First-principles data

| Formula | Symmetry | Method | Result |
|---|---|---|---|
| RbKCeF6 | P-31c | r2SCAN | mean Bader basin volume (Rb) 27.7 Å³; mean Bader basin volume (K) 20.2 Å³; mean Bader basin volume (Ce) 16.0 Å³; mean Bader basin volume (F) 19.3 Å³ |
| AmMg2FeH8 | P-3m1 | r2SCAN | site moments (Am) 6.18 μB; site moments (Fe) 0.11 μB |